{"compound": "SnCl4 adsorption complex on clean Mo(110)", "system": "coverage 0.89 per nm², reacted: split into Sn (on Mo) and 4 × Cl (on Mo), 4 Sn-Cl bonds opened", "method": "r2SCAN+rVV10", "shortest bond from adsorbate Sn to surface Mo [Å]": 2.72, "shortest bond from adsorbate Cl to surface Mo [Å]": 2.48}